Computed values

With r²SCAN+rVV10, we obtain for the reaction Ga* + 3 F* + 2 pyridine(g) → Ga vacancy + GaF3(py)2(g) (py = pyridine) at a top Ga atom (originally bonded to 3 F and 2 O) on fluorinated beta-Ga2O3(010), 11.6 F/nm² (1.37 nm² surface cell) (remark: not checked against measurements; the surface is metastable, as it has a lower form) an energy change of the overall reaction per etched atom of 2.17 eV.
Calculations on the etch reaction AlF3(s) + 2 CH3CN(g) → AlF3(CH3CN)2(g) of AlF3 in its bulk form (R-3c) with r²SCAN+rVV10 yield an energy change of the overall reaction per etched atom of 1.47 eV.